Calculated properties

## InScY₂N₄ [P4/mmm], +1.5% equibiaxial strain in (001)
optB86b-vdW results
theoretical band gap: 0.0 eV